DFT results

transition-state theory on optB88-vdW//r²SCAN+rVV10 predicts that bis(diethylamino)silane adsorbed on a full inhibitor layer of butanethiol (bound by BuSH → C4H9S* + ½ H2; 5.7 per nm²) on bare Ru(0001) (1.57 nm² cell, gas at 10 Pa) (remark: not checked against measurements; with estimated vibrations) has a base-10 logarithm of the equilibrium fractional coverage of the intact adsorbate at 250 °C, without reactions of -7.9. transition-state theory on r²SCAN+rVV10 predicts that H2O adsorbed on a full inhibitor layer of acetylacetone (enol) (bound by Hacac + OH* → C5H7O2* + H2O; 2.5 per nm²) on disordered RuO2/Ru(0001) with 3.8 OH nm⁻², a stand-in for ruthenium's native oxide (1.57 nm² slab cell, gas phase at 10 Pa) (remark: this method missed its lab check on layers' densities and losses; one patch of a glass that a learned potential made) has a base-10 logarithm of the equilibrium fractional coverage of the intact adsorbate at 250 °C, without reactions of -1.1. transition-state theory on optB88-vdW//r²SCAN+rVV10 gives WF6 adsorbed on bare tungsten(110) (1.13 nm² slab cell, gas phase at 10 Pa) (remark: not checked against measurements; a lower, reacted state exists) a base-10 logarithm of the equilibrium fractional coverage of the intact adsorbate at 250 °C, without reactions of 0.0. transition-state theory on HSE06-D3(BJ)//r²SCAN+rVV10 predicts that (dimethylamino)dimethyl(octyl)silane adsorbed on amorphous HfO2 film surface with an areal OH density of 6.7/nm² (2.39 nm² slab cell, gas phase at 10 Pa) (remark: not checked against measurements; includes a rearrangement of the surface; one patch of a glass that a learned potential made) has a base-10 logarithm of the equilibrium fractional coverage of the intact adsorbate at 250 °C, without reactions of 0.0.